Computed values

compound & case & functional & remark & quadrupole coupling constant C_Q of ¹¹⁵In [MHz] \\
\hline
amorphous InGaZnO4 & In atom (bonded to 6 O; 3.43 Å from the defect) at interstitial H (charge -1; as H on metal; nearest metals Ga at 1.8 Å, In at 2.0 Å, Zn at 2.3 Å, Ga at 2.9 Å and In at 3.2 Å) & HSE06 on r2SCAN geometries & such values missed their lab check, which had only other elements; a learned potential made the glass; usually not the lowest form at this charge; includes a lasting rearrangement of the glass & 123 \\